Formula	Symmetry	Functional	Result
intermetallic TaPt	P4/mmm	WC	enthalpy of formation -0.67 eV/atom
Ag2In2Sb (silver indium antimonide)	P-3m1	DFT (r2SCAN)	lowest optical-branch frequency at the BZ center (negative for an imaginary mode) 53.38 cm^-1